First-principles data

amorphous Al2O3 surface with OH at an areal density of 7.2 nm⁻², N atom (bonded to 2 C and Zr; one of 3 alike) of intact adsorbed Zr(NMe2)4, θ = 0.45 nm⁻² | r2SCAN ΔSCF on r2SCAN+rVV10 geometries (remark: not checked against measurements; one small patch, and a learned potential made the glass; the surface is metastable, as it has a lower form; at best metastable, as a reacted form is lower) | N 1s binding energy shift with respect to N bound to 2 C and one Zr in gas-phase TDMAZr: 0.06 eV | initial-state contribution to the N 1s core-level shift relative to N bonded to 2 C and Zr in gas-phase Zr(NMe2)4: 0.71 eV | final-state (screening) part of the N 1s shift relative to N bonded to 2 C and Zr in gaseous Zr(NMe2)4: -0.65 eV
F/a-SiO2 at 4.1 F atoms nm⁻², N atom (bonded to 2 C and Mo) of intact adsorbed Mo(NtBu)2(NMe2)2, θ = 0.69 nm⁻² | HSE06 ΔSCF on r2SCAN+rVV10 geometries (remark: not checked against measurements; one small patch, and a learned potential made the glass; the surface is metastable, as it has a lower form) | N 1s binding energy shift with respect to N bonded to 2 C and Mo in vapour-phase Mo(NtBu)2(NMe2)2: 0.87 eV
fluorinated monoclinic HfO2(-111), with 18.3 F per nm², N atom (bonded to 2 C and Ta, and to Hf of the surface; N-C 1.49 Å, N-Ta 2.08 Å, N-surface Hf 2.36 Å) of intact adsorbed Ta(NMe2)5, coverage 0.76 per nm² | HSE06 ΔSCF on r2SCAN+rVV10 geometries (remark: not checked against measurements; the surface is metastable, as it has a lower form; a bond of the surface opens) | N 1s core-level shift referenced to N with 2 C neighbours and one Ta neighbour in Ta(NMe2)5 vapour, averaged over 5 such atoms: 3.58 eV
clean β-Si3N4(0001) surface, N atom (bonded to 2 C and W, and to Si of the surface; one of 2 alike) of intact adsorbed W(NtBu)2(NMe2)2, θ = 0.67 nm⁻² | HSE06 ΔSCF on r2SCAN+rVV10 geometries (remark: not checked against measurements; the surface is metastable, as it has a lower form; partly dissociated, with a bond stretched by over 18%) | ΔE_B(N 1s) w.r.t. N bonded to 2 C and W in gas-phase W(NtBu)2(NMe2)2: 1.49 eV
Si3N4 on the polar faces of GaN, N atom (bonded to 4 Si at 1.82 to 2.02 Å; 4.6 Å from the defect's centre; 5.5 Å into the amorphous Si3N4 from the interface at the N face (000-1) of GaN) at an N vacancy (charge +3; 5.1 Å into the amorphous Si3N4 from the interface at the Ga face (0001) of GaN) in a stack | PBEsol ΔSCF on HSE06 geometries (remark: atoms' shifts narrowly missed their lab check; one small model of the interface; includes a wider rearrangement of the stack; a lower structure may be missing; includes this model's interface dipole) | N 1s XPS peak shift towards higher binding energy from the mean peak position inside defect-free GaN: 1.90 eV | initial-state N 1s CLS vs. the mean line of the defect-free GaN interior: 1.52 eV | core-hole screening term in the nitrogen 1s photoemission shift from the mean line inside the GaN before the defect is introduced: 0.38 eV
fully strained Al0.25Ga0.75N on (0001) GaN, N atom (bonded to 4 Ga at 1.86 to 2.01 Å; 3.2 Å from the defect's centre; 4.2 Å into the GaN from the interface at the Ga face (0001) of GaN) at an N vacancy (charge +3; 4.2 Å into the GaN from the interface at the Ga face (0001) of GaN) in a stack | PBEsol ΔSCF on HSE06 geometries (remark: atoms' shifts narrowly missed their lab check; one small model of the interface; the alloy is an ordered stand-in) | N 1s chemical shift relative to the same atom in the absence of the defect: 1.13 eV | contribution of initial-state effects to the nitrogen 1s XPS shift compared with the same atom without the defect: 1.26 eV | N 1s ΔBE, final-state part (with defect minus without, same atom): -0.13 eV
Si3N4/Al0.25Ga0.75N (polar faces), N atom (bonded to 2 Si at 1.72 Å and 1 Ga at 1.90 Å; 2.8 Å from the defect's centre; 1.2 Å into the amorphous Si3N4 from the interface at the metal face (0001) of Al0.25Ga0.75N) at an N dangling bond (backed by two Si and one Ga) (charge 0; spin moment 1 μB; 1.3 Å into the amorphous Si3N4 from the interface at the metal face (0001) of Al0.25Ga0.75N) in a stack | r2SCAN ΔSCF on HSE06 geometries (remark: atoms' shifts narrowly missed their lab check; one small model of the interface; the mean of any spin-split line; the carrier is trapped on other atoms nearby; includes this model's interface dipole) | N 1s XPS peak shift towards higher binding energy from the mean peak position inside defect-free Al0.25Ga0.75N: -0.50 eV
wurtzite AlN (P63mc), Ga on Al's site next to Zr on Al's site, charge +1, atom: N with 2 Al at 1.90 Å, 1 Ga at 1.97 Å and 1 Zr at 2.06 Å, 2.0 Å from the defect | r2SCAN ΔSCF (remark: such values missed their lab check) | N 1s binding energy shift with respect to the pristine bulk: 0.67 eV | initial-state contribution to the N 1s core-level shift relative to the perfect crystal: 1.03 eV | final-state relaxation contribution to the N 1s BE shift from the perfect-lattice value: -0.36 eV
hydroxylated (001) surface of anatase TiO2 with 4.7 terminal OH groups per nm², N atom (in C7H18NSi, which has no bond to the surface; bonded to H, 2 C and Si; donating an H bond to O) of reacted trimethyl(pyrrolidino)silane (turned into C7H18NSi (with H from the slab, with no bond to the surface)), θ = 0.78 nm⁻² | r2SCAN ΔSCF on r2SCAN+rVV10 geometries (remark: not checked against measurements; the real surface's full reconstruction is left out; other products may be lower) | core-level N 1s binding-energy shift (relative to N bonded to 2 C and Si in gaseous SiMe3(NC4H8)): 2.98 eV | initial-state part of the N 1s shift (relative to N bonded to 2 C and Si in gaseous SiMe3(NC4H8)): 4.01 eV | final-state (screening) part of the N 1s shift (relative to N bonded to 2 C and Si in gaseous SiMe3(NC4H8)): -1.03 eV
clean, dimerized Si0.5Ge0.5(100) with p(2x2) dimer buckling, N atom (in N2, which has no bond to the surface; bonded to N; one of 2 alike) of reacted N2O (split into N2 (with no bond to the surface) and O (on Si)), θ = 0.82 nm⁻² | PBEsol ΔSCF on r2SCAN+rVV10 geometries (remark: not checked against measurements; one random arrangement of the alloy; other products may be lower; less sure, as electrons probably drifted into a level that the hole pulls down; a charge-transfer final state, so the main line may lie higher) | chemical shift ΔE_b of the nitrogen 1s binding energy relative to nitrogen bonded to nitrogen in N2O vapour: -2.75 eV
BN (F-43m), Va_N-H_i pair, charge +2, atom: N with 4 B at 1.48 to 1.62 Å, 2.5 Å from the defect | HSE06 ΔSCF on r2SCAN geometries (remark: such values missed their lab check; the H fills the vacancy) | N 1s binding energy shift with respect to the pristine bulk: 1.61 eV
bare Mo(110), N atom (bonded to H, and to 3 Mo of the surface) of intact adsorbed NH, coverage 0.89 per nm² | r2SCAN ΔSCF on r2SCAN+rVV10 geometries (remark: not checked against measurements) | N 1s BE shift from N with 3 bonded H neighbors in NH3 vapor (WF of the adsorbate-free surface added): -3.64 eV | nitrogen 1s chemical shift (initial-state part, relative to nitrogen bonded to 3 H in NH3 vapour, after adding the work function of the surface without adsorbates): 1.53 eV | final-state (FS) term of the N 1s CLS (ref. N bound to 3 H in NH3 gas, adsorbate-free surface WF added): -5.17 eV
TaN(100) (cubic, clean, distorted), N atom (bonded to 3 C, and to Ta of the surface) of intact adsorbed NMe3, θ = 0.65 nm⁻² | RPBE ΔSCF on r2SCAN+rVV10 geometries (remark: not checked against measurements; the thin slab distorts; the surface is metastable, as it has a lower form; the slab is probably too thin, so it may be 0.4 eV off; the hole is probably overscreened in this small cell) | core-level N 1s binding-energy shift (relative to N bonded to 3 C in gaseous NMe3, after adding the adsorbate-free surface's work function): -0.09 eV
clean Co(0001), N atom (bonded to N, and to Co of the surface) of intact adsorbed N2, θ = 1.19 nm⁻² | PBEsol ΔSCF on r2SCAN+rVV10 geometries (remark: not checked against measurements) | N 1s XPS BE shift (ref. N bonded to N in N2 gas, adsorbate-free surface WF added): -4.54 eV
(2×1)-reconstructed Si(100) surface with each dimer atom capped by one F, N atom (bonded to 2 C and Sn; one of 3 alike) of intact adsorbed Sn(NMe2)4, θ = 0.85 nm⁻² | PBEsol ΔSCF on r2SCAN+rVV10 geometries (remark: not checked against measurements; at best metastable, as a reacted form is lower) | shift in N 1s binding energy from that of N bonded to 2 C and Sn in tetrakis(dimethylamido)tin(IV) vapour: 1.01 eV
rhombohedral LaAlO3, Mg_Al-N_O pair, charge +2, atom: N with 2 O at 1.46 to 1.51 Å, 1 Al at 1.84 Å and 2 La at 2.42 to 2.66 Å, part of the defect | HSE06 ΔSCF on r2SCAN geometries (remark: such values missed their lab check) | N 1s BE shift referenced to the nitrogen-on-oxygen defect with charge -1: 6.88 eV